Calculated properties

Ga₂TeSe₂ [I4₁md]; r²SCAN+rVV10; rms vibrational amplitude of gallium along a single axis at T = 0 K: 0.046 angstrom; rms vibrational amplitude of tellurium along a single axis at T = 0 K: 0.047 angstrom; rms vibrational amplitude of selenium along a single axis at T = 0 K: 0.044 angstrom